Simulation summary

According to r²SCAN+rVV10, K2MgTe2 in Ibam, orthorhombic has a volume of 36.9 Å³ per atom.